DFT results

RbAgO (P4/nmm), on the lattice of RbKO
functional: DFT-r2SCAN
computed electronic band gap: 0.70 eV

Cd4HgSe5 (I-4m2), +3% biaxial strain in the (100) plane
functional: CHGNet 0.3.0 (machine-learned potential)
strain energy per atom: 5.432 meV atom⁻¹
average of the two in-plane principal stresses (tension taken as positive): 0.850 GPa

Al2GaIn4P7 (No. 160), uniaxial [11-20] strain of -3%
functional: DFT-PBE
electron effective mass: 0.10 m0

Cd2Hg2SeSTe2 (Pmm2), -1.5% biaxial strain in the (010) plane
functional: Stillinger-Weber (force field)
strain energy per atom: 3.184 meV atom⁻¹
average of the two in-plane principal stresses (tension taken as positive): -1.138 GPa

HfTeF2 (No. 123)
functional: DFT-PBEsol
heat of formation: -2.47 eV per atom

α-Zr (No. 194), applied [0001]–[1-100] shear of +2.25%
functional: DFT-r2SCAN
density of states N(E) averaged over approximately E_F ± 0.2 eV: 0.845 states/eV per atom
average v_F: 3.700 10⁵ m/s

ZrTi3O8 (Cmmm)
functional: vdW-DF
remark: doubtful
electron effective mass: 1.06 m0

Ti2LaKO6 (No. 121)
functional: DFT-r2SCAN
average volume per atom: 11.9 A^3/atom